Calculations on the neutral Va_N defect in Ba6AgN [R-3] (relative to the pure elements, supercell of 32 atoms) with r2SCAN meta-GGA yield a defect formation energy of 1.56 eV.
Calculations on the neutral H_i defect in FeBiO4 [Cmmm] (relative to the pure elements, supercell of 24 atoms) with DFT (PBEsol) (remark: doubtful) yield a defect formation energy of -1.37 eV.